| formula | symmetry | method | remark | formation enthalpy [eV/atom] |
|---|---|---|---|---|
| La₂Rh₂Ag | P2/m, #10 | vdW-DF | doubtful: it includes the strain energy of another functional's geometry | -0.63 |
| Au4BP | P4/mmm | LDA | - | 0.42 |
| SrCaZn | P4/nmm | HSE06 | - | -0.08 |
| Cu₂HgSiSTe₃ | Cm, #8 | PBEsol | - | -0.15 |
| HfZrSn2S8 | I-4m2 | GAM | - | -0.53 |
| HfCuP | P-6m2 | WC | - | -0.81 |
| Ta₃NbRh₄In₂ | Amm2, #38 | LDA | doubtful: it includes the strain energy of another functional's geometry | -0.38 |
| CdBeSSe | P3m1 | MS-B86bl | - | -0.64 |